{"formula": "α-PdCl₂ (110) surface", "case": "reaction Pd(CF3COO)* + Cl* + CF3COOH(g) → Pd(CF3COO)2* + HCl(g) at a top Pd atom (originally bonded to 4 Cl), A = 1.55 nm² per surface cell", "xc": "r²SCAN+rVV10", "remark": "not checked against measurements", "reaction energy of the ligand's uptake [eV]": 0.56}
{"formula": "fluorinated (1̄11) facet of m-ZrO₂ carrying 18.0 F per square nanometre", "case": "reaction Zr(py)* + pyridine(g) → Zr(py)2* (py = pyridine) at a top Zr atom (originally bonded to 6 F; already out on the surface, 6.4 Å from its lattice site), on a reconstructed surface, cell area 1.33 nm²", "xc": "HSE06-D3(BJ)//r²SCAN+rVV10", "remark": "not checked against measurements; crowded by its periodic images; includes a rearrangement of the surface; the surface has many rebuilt forms, and lower ones may exist; the surface is metastable, as it has a lower form", "reaction energy of the ligand's uptake [eV]": -1.70}